Computed values

LDA predicts that polar o-Hf0.5Zr0.5O2 with 12.5% of the cations replaced by Sc and 3.12% of the O sites left vacant as compensation ((001)-oriented film, ε = +2% (biaxial), one Hf14Zr14Sc4O62 special quasirandom structure, monodomain, x1 along the long cell axis, x3 along P referenced to fluorite) (remark: not checked against measurements) has a C11 of 299 GPa, a C22 of 367 GPa, a C33 of 373 GPa, a C23 of 119 GPa, a C13 of 105 GPa and a C12 of 98 GPa.
RPBE//rev-vdW-DF2 gives the reaction Zn(Me-amd)(C2H5)* → Zn(C2H5)* + Me-amd* on Ru(0001) (Me-amd: N,N'-dimethylacetamidinate) (remark: no saddle, as the path falls straight to the products; a reactant or product has no intact minimum) a maximum energy along the proposed reaction path, relative to the gas-phase reactant of -0.98 eV.
HSE06 on r2SCAN+rVV10 geometries gives t-ZrO2:In (P42/nmc) with 6.25% In on the cation sublattice and 1.56% charge-compensating V_O on the O sublattice (Zr30In2O63 SQS supercell, one configuration, matched to the polar phase's (111) plane at 0% biaxial strain, own lowest-energy orientation) (remark: not checked against measurements) a theoretical bandgap (counting any defect levels) of 5.23 eV.
transition-state theory on HSE06-D3(BJ)//r2SCAN+rVV10 gives the reaction [C5H9O2]* + HfCp(NMe2)3 → NMe2* + [C5H9O2]Hf(C5H5)(NMe2)2 (HfCp(NMe2)3 = (cyclopentadienyl)tris(dimethylamido)hafnium) at a full inhibitor layer of pivalic acid (bound by tBuCOOH + NH2* → C5H9O2* + NH3; 3.4 per nm²), less one molecule per cell, on a-Si3N4 with 4.3 NH2/nm² and 4.3 NH/nm² (at a gas pressure of 10 Pa, in a 1.16 nm² simulation cell) (remark: not checked against measurements; from a constrained structure, not a true saddle; its edge-sharing tetrahedra may be unusually reactive; one patch of a glass that a learned potential made; the final products' energy is unknown; the slab has a lower form; with estimated vibrations) a log10 of the net rate per site in s⁻¹ at 150 °C, ignoring competing reactions of -50.5, a log10 of the net rate per site in s⁻¹ at 250 °C, ignoring competing reactions of -41.7 and a log10 of the net rate per site in s⁻¹ at 350 °C, ignoring competing reactions of -35.7.
r2SCAN+rVV10 predicts that the reaction Zn* + TMEDA(g) → Zn(TMEDA)* (TMEDA = tetramethylethylenediamine) at a top Zn atom (originally bonded to 5 F) on (110) facet of ZnF2 (1.65 nm² surface cell) (remark: not checked against measurements) has a ΔE of ligand uptake of -2.74 eV.
PBEsol gives a Si_i center in iridium monosilicide (space group No. 62) (remark: not checked against measurements; the perfect crystal would probably distort at 0 K; the crystal distorts easily, so it may depend on the cell; may not be converged with the cell's size) an effective energy of formation of the defect at 300 °C, stoichiometric crystal of 2.93 eV.
CCSD(T)//ωB97X-D3(BJ) predicts that the gas-phase ion-pair formation e⁻ + ZrCpF → ZrCp⁺ + F⁻ + e⁻ (remark: not checked against measurements) has a thermochemical threshold at 0 K of 9.10 eV.
harmonic transition-state theory on optB88-vdW//rev-vdW-DF2 predicts that the surface reaction SiH2I* → SiHI* + H* on the Si-terminated MnP-type RhSi(011) surface (axes b < a < c) (remark: the same calculation in rev-vdW-DF2 missed its lab check on barriers) has a log10 of the forward rate constant in s⁻¹ at 200 °C of 9.4, a log10 of the forward rate constant in s⁻¹ at 300 °C of 10.1, a log10 of the forward rate constant in s⁻¹ at 400 °C of 10.6 and a log10 of the reverse reaction rate per site in s⁻¹ at unit coverages and 300 °C of 9.0.
r2SCAN-D4//ωB97X-D3(BJ) gives the homogeneous gas reaction in which Rh(CH2CHCH2)3 and SiH2Cl2 swap ligands to yield Rh(CH2CHCH2)2Cl and SiH2ClCH2CHCH2 (remark: not checked against measurements; part of the path wasn't followed, so the barrier may be higher) a 298 K activation enthalpy for the singlet channel measured from the separated-reactant asymptote of 77.2 kJ mol⁻¹.
r2SCAN predicts that B at the bcc-Mo Σ17 (530)[001] symmetric tilt grain boundary (Mo-site substitution at the site of greatest compression, GB area per solute 0.87 nm²) (remark: this method missed its lab check) has a ΔE_seg from a bulk Mo interstitial site (negative = attractive) of -1.55 eV.
PBEsol on HSE06 geometries gives Al_Si-V_C in 4H-silicon carbide (4H polytype, charge 0, spin 1/2, on the hexagonal site of C and the quasi-cubic site of Si, about Cs symmetry, nucleus: Si with 4 C at 1.88 Å, 3.01 Å from the atom with the most spin) an atomic spin population (Voronoi partitioning) of 0.022 electrons.
ωB97M(2) with measured sublimation enthalpies and rev-vdW-DF2's formation energy of the solid predicts that the reaction TiCpCl3(g) + 21/2 SiH2Cl2(g) → TiSi2(s) + CpH(g) + 7 SiHCl3(g) + 3/2 SiCl2(g) + 13/2 H2(g) (remark: the same calculation in ωB97M-V missed its lab check) has an enthalpy of reaction at 298 K of 2.10 eV.
DD-PBE0 on HSE06 geometries predicts that Si on Ga's site next to a vacancy of Ga in wurtzite GaN (space group P63mc) (charge 0, spin 1, about C1 symmetry, nucleus: Ga with 4 N at 1.93 to 1.95 Å, 3.89 Å from the atom with the most spin) (remark: the ground state is unsure; the isotropic part lacks core polarization) has a Fermi contact term for ⁶⁹Ga of -46.0 MHz and an axial hyperfine coupling constant b of ⁶⁹Ga (with A∥ = a + 2b) of 1.75 MHz.
r2SCAN+rVV10 predicts that the ligand transfer F* + BCl3 → Cl* + BFCl2, which hands Cl to a top Zn atom (originally bonded to 4 F and 1 O; already with 1 Cl in place of as many F) on fluorinated (10-10) facet of wurtzite-phase ZnO carrying 11.9 F per square nanometre (1.34 nm² surface cell) (remark: the surface is metastable, as it has a lower form) has a d(Cl–Zn) of the new bond in the product of 2.31 angstrom.
RPBE ΔSCF on r2SCAN+rVV10 geometries gives an O atom (bonded to H and O) of intact adsorbed H2O2 on bare RuAl(110) (coverage 1.00 per nm²) (remark: not checked against measurements; at best metastable, as a reacted form is lower) an O 1s core-level shift relative to O bonded to H and O in gas-phase H2O2 (adsorbate-free surface's work function added) of -4.68 eV.
ωB97M(2)//PBE0-D3(BJ) predicts that the gas-phase reaction LaCp3 → LaCp2 + Cp (remark: not checked against measurements) has a bond dissociation energy at 298 K (as an enthalpy) of 428.1 kJ mol⁻¹.